First-principles data

SiC₂N₄(110)/KBr(110) interface, lattice match 2 by r²SCAN+rVV10 with HSE06 band edges => valence band lineup (SiC₂N₄ measured from KBr) 0.901 eV, conduction band lineup (SiC₂N₄ measured from KBr) 0.948 eV
AgGaS₂(101)/InP(100) interface by r²SCAN+rVV10 with HSE06 band edges => valence band lineup (AgGaS₂ measured from InP) -0.163 eV, conduction band lineup (AgGaS₂ measured from InP) 0.726 eV
Cc Cu2GeS3(010) on I41/amd TiO2(101) by r²SCAN+rVV10 with HSE06 band edges => valence band lineup (Cu₂GeS₃ measured from TiO₂) 2.76 eV, conduction band lineup (Cu₂GeS₃ measured from TiO₂) 0.397 eV
hexagonal MoTe₂(0001)/cubic HfO₂(111) interface by r²SCAN+rVV10 with HSE06 band edges => valence band lineup (MoTe₂ measured from HfO₂) 2.21 eV, conduction band lineup (MoTe₂ measured from HfO₂) -2.01 eV
CuGaO₂(01-12)/BaSnO₃(100) interface by r²SCAN+rVV10 with HSE06 band edges => valence band lineup (CuGaO₂ measured from BaSnO₃) 1.88 eV, conduction band lineup (CuGaO₂ measured from BaSnO₃) 1.73 eV
BiInO₃(010)/InP(110) interface by r²SCAN+rVV10 with HSE06 band edges => valence band lineup (BiInO₃ measured from InP) -1.25 eV, conduction band lineup (BiInO₃ measured from InP) 1.21 eV
PbZrO₃(100)/ScNiSb(110) interface, lattice match 2 by r²SCAN+rVV10 with HSE06 band edges => valence band lineup (PbZrO₃ measured from ScNiSb) -2.49 eV, conduction band lineup (PbZrO₃ measured from ScNiSb) 0.682 eV
SrN₂O₆(100)/Ga₂AsP(001) [zincblende (100)] interface by r²SCAN+rVV10 with HSE06 band edges => valence band lineup (SrN₂O₆ measured from Ga₂AsP) -4.40 eV, conduction band lineup (SrN₂O₆ measured from Ga₂AsP) -0.375 eV
InAs(110)/ZnRh₂O₄(110) interface by r²SCAN+rVV10 with HSE06 band edges => valence band lineup (InAs measured from ZnRh₂O₄) 0.988 eV, conduction band lineup (InAs measured from ZnRh₂O₄) -1.66 eV
P21/c Mg3P2O8(011) on I-42d CuGaS2(110) by r²SCAN+rVV10 with HSE06 band edges => valence band lineup (Mg₃P₂O₈ measured from CuGaS₂) -3.58 eV, conduction band lineup (Mg₃P₂O₈ measured from CuGaS₂) 1.48 eV
ErAuSn(100)/CaSe(100) interface by r²SCAN+rVV10 with HSE06 band edges (remark: 4f levels left out) => valence band lineup (ErAuSn measured from CaSe) 2.24 eV, conduction band lineup (ErAuSn measured from CaSe) -0.581 eV
CdTe(110)/Mg₂Sn(110) interface by r²SCAN+rVV10 with HSE06 band edges => valence band lineup (CdTe measured from Mg₂Sn) -1.42 eV, conduction band lineup (CdTe measured from Mg₂Sn) -0.173 eV
BP(110)/hexagonal MoTe₂(0001) interface by r²SCAN+rVV10 with HSE06 band edges => valence band lineup (BP measured from MoTe₂) -0.459 eV, conduction band lineup (BP measured from MoTe₂) 0.283 eV
YF₃(010)/ZrCoBi(110) interface by r²SCAN+rVV10 with HSE06 band edges => valence band lineup (YF₃ measured from ZrCoBi) -6.79 eV, conduction band lineup (YF₃ measured from ZrCoBi) 2.23 eV
tetragonal BaTiO₃(100)/PdS(001) interface by r²SCAN+rVV10 with HSE06 band edges => valence band lineup (BaTiO₃ measured from PdS) -1.95 eV, conduction band lineup (BaTiO₃ measured from PdS) 0.456 eV
CuAlS₂(110)/TiO₂(101) [I4₁/amd] interface by r²SCAN+rVV10 with HSE06 band edges => valence band lineup (CuAlS₂ measured from TiO₂) 2.47 eV, conduction band lineup (CuAlS₂ measured from TiO₂) 2.01 eV
CuSbS₂(001)/TaON(111) interface by r²SCAN+rVV10 with HSE06 band edges => valence band lineup (CuSbS₂ measured from TaON) 1.64 eV, conduction band lineup (CuSbS₂ measured from TaON) 0.206 eV
LaSeF(0001)/CaSO₄(100) interface by r²SCAN+rVV10 with HSE06 band edges => valence band lineup (LaSeF measured from CaSO₄) 3.86 eV, conduction band lineup (LaSeF measured from CaSO₄) -1.91 eV
P63mc BeO(11-20) on I-42d CuGaS2(101) by r²SCAN+rVV10 with HSE06 band edges => valence band lineup (BeO measured from CuGaS₂) -3.18 eV, conduction band lineup (BeO measured from CuGaS₂) 4.23 eV
I-42d ZnSnSb2(110) on F-43m ScPdSb(110) by r²SCAN+rVV10 with HSE06 band edges => valence band lineup (ZnSnSb₂ measured from ScPdSb) -0.432 eV, conduction band lineup (ZnSnSb₂ measured from ScPdSb) -0.470 eV
cubic HfO₂(110)/AlInAs₂(100) [zincblende (110)] interface by r²SCAN+rVV10 with HSE06 band edges => valence band lineup (HfO₂ measured from AlInAs₂) -3.79 eV, conduction band lineup (HfO₂ measured from AlInAs₂) 0.246 eV
NbFeSb(110)/TiO₂(110) [P4₂/mnm] interface by r²SCAN+rVV10 with HSE06 band edges => valence band lineup (NbFeSb measured from TiO₂) 2.38 eV, conduction band lineup (NbFeSb measured from TiO₂) 0.258 eV
GaAs(110)/Bi₂MgO₆(110) interface by r²SCAN+rVV10 with HSE06 band edges => valence band lineup (GaAs measured from Bi₂MgO₆) 1.74 eV, conduction band lineup (GaAs measured from Bi₂MgO₆) 1.98 eV
I-42d MgGeAs2(001) on P63/mmc AgAlO2(10-10) by r²SCAN+rVV10 with HSE06 band edges => valence band lineup (MgGeAs₂ measured from AgAlO₂) 1.92 eV, conduction band lineup (MgGeAs₂ measured from AgAlO₂) 0.555 eV
cubic HfO₂(111)/cubic GaN(110) interface by r²SCAN+rVV10 with HSE06 band edges => valence band lineup (HfO₂ measured from GaN) -1.10 eV, conduction band lineup (HfO₂ measured from GaN) 1.33 eV [experimental value: the interface of GaN with HfO2: valence band offset 0.5 eV (GaN's edge is the higher, ALD film, XPS), conduction band offset 1.7 eV (HfO2's edge is the higher, ALD HfO2, XPS)]
As₂Se₃(010)/ferroelectric orthorhombic HfO₂(110) interface by r²SCAN+rVV10 with HSE06 band edges => valence band lineup (As₂Se₃ measured from HfO₂) 1.20 eV, conduction band lineup (As₂Se₃ measured from HfO₂) -2.87 eV
Ga₂AsP(112) [zincblende (110)]/Ge(110) interface, lattice match 2 by r²SCAN+rVV10 with HSE06 band edges => valence band lineup (Ga₂AsP measured from Ge) -0.787 eV, conduction band lineup (Ga₂AsP measured from Ge) 0.301 eV
LaYO₃(100)/ScNiSb(110) interface, lattice match 2 by r²SCAN+rVV10 with HSE06 band edges => valence band lineup (LaYO₃ measured from ScNiSb) -3.56 eV, conduction band lineup (LaYO₃ measured from ScNiSb) 2.43 eV
HoNiSb(110)/CuGaS₂(110) interface by r²SCAN+rVV10 with HSE06 band edges (remark: 4f levels left out) => valence band lineup (HoNiSb measured from CuGaS₂) 0.906 eV, conduction band lineup (HoNiSb measured from CuGaS₂) -0.863 eV
RbNdSe₂(10-14)/CuGaS₂(101) interface by r²SCAN+rVV10 with HSE06 band edges (remark: 4f levels left out) => valence band lineup (RbNdSe₂ measured from CuGaS₂) -0.345 eV, conduction band lineup (RbNdSe₂ measured from CuGaS₂) -0.0204 eV
KCuO₂(010)/LiF(100) interface by r²SCAN+rVV10 with HSE06 band edges => valence band lineup (KCuO₂ measured from LiF) 4.77 eV, conduction band lineup (KCuO₂ measured from LiF) -4.14 eV
Pnna GeAsSe(001) on P42/mcm AgTaF6(001) by r²SCAN+rVV10 with HSE06 band edges => valence band lineup (GeAsSe measured from AgTaF₆) 1.03 eV, conduction band lineup (GeAsSe measured from AgTaF₆) -1.90 eV